r²SCAN run on Co migration along the hcp Ru (10-12)[1-210] symmetric tilt GB (remark: this method missed its lab check; may depend on the cell's width) finished: activation energy difference relative to bulk diffusion, along the easiest direction = -0.97 eV, activation energy in the easiest direction minus the bulk value, plus the segregation energy = -1.52 eV
HSE06-D3(BJ)//r²SCAN+rVV10 run on hydroxylated bixbyite In2O3(111), with 3.4 bridging OH per nm², reaction O-H* + SiCl4 → O-SiCl3* + HCl (first ligand exchange), simulation box cross-sectional area: 1.78 nm2 finished: calculated thin-slab Eg including surface states prior to reaction = 2.70 eV, E_HOMO − E_vac of the slab before the reaction step = -6.47 eV, lowest unoccupied energy level of the starting slab with respect to vacuum = -3.77 eV, calculated post-reaction bandgap of the thin slab with surface states included and any volatile product desorbed = 2.72 eV, energy of the slab's highest occupied state with respect to vacuum after reaction and desorption of any gaseous byproduct = -6.85 eV, E_LUMO − E_vac of the slab after reaction, with any gaseous byproduct removed = -4.13 eV
r²SCAN run on substitutional Ru on the Si sublattice at the Σ9 (221)[1-10] symmetric tilt boundary of CaF2-type CoSi2, one impurity atom per 1.27 nm² (remark: not checked against measurements; the solute relaxes over 1 Å off that site) finished: E_seg,min (from a substitutional site in bulk CoSi2, negative if bound) = -1.21 eV
HSE06//r²SCAN+rVV10 run on initially bare 4H-SiC(11-20) after adsorption of 3.7 HBr per nm², periodic surface cell, 1.07 nm² in area (remark: r2SCAN+rVV10 missed its lab check on level shifts) finished: E_VBM − E_vac for the upper half of the slab = -6.54 eV, E_LUMO − E_vac for the upper half of the slab = -4.03 eV
r²SCAN run on WSi2 (C11b), (112)[1-10] symmetric tilt GB, Mo on Si site, solute on the Si site 2.8 Å away from the interface plane, boundary area of 0.82 nm² per solute atom (remark: not checked against measurements) finished: E_seg vs. substitutional solute in bulk WSi2 (E_seg < 0: segregation favored) = -1.44 eV
PBEsol on rescaled r²SCAN geometries run on platinum dialuminide [Fm-3m, No. 225], unsupported (100) film with a thickness of 0.49 nm, made, 3 atomic layers, symmetric Al termination (remark: not checked against measurements) finished: energy per atom relative to the bulk crystal at 0 K (excess atoms referenced to Al metal) = 0.641 eV per atom, nominal-area surface energy γ (0 K, excess atoms at the chemical potential of bulk Al metal) = 1.48 J/m^2
r²SCAN run on amorphous indium gallium oxide with an atomic In:Ga ratio of 1:2, H atom (of a hydroxyl; nearest O at 1.007 and 1.53 Å; its O has Ga at 2.09 Å (which has 5 O), In at 2.23 Å (5 O), In at 2.35 Å (6 O)) at interstitial H (charge +1; as a hydroxyl; nearest metals Ga at 2.3 Å, In at 2.4 Å, In at 2.6 Å, Ga at 2.7 Å and In at 2.9 Å) (remark: such values missed their lab check, which had only other elements; a learned potential made the glass) finished: NQCC C_Q for ²H = 0.168 MHz, η (EFG) = 0.12
HSE06 run on wurtzite aluminum nitride, C_N–S_N pair, most stable geometry for each charge state (remark: not checked against measurements) finished: formation energy relative to the unstrained crystal at -1.5% hydrostatic volume strain, charge +1, Fermi energy at the valence band edge = 310 meV, formation energy relative to the unstrained crystal at +1.5% hydrostatic volume strain, charge +1, Fermi energy at the valence band edge = -303 meV, strain-induced shift in formation energy under -2% in-plane biaxial strain on (001), q = +1, EF = E_VBM = 552 meV, strain-induced shift in formation energy under +2% in-plane biaxial strain on (001), q = +1, EF = E_VBM = -531 meV, ΔE_form (-1% strain, uniaxial stress ∥ [100], q = +1, EF at VBM, most stable orientation) = 87 meV, ΔE_form (+1% strain, uniaxial stress ∥ [100], q = +1, EF at VBM, most stable orientation) = -101 meV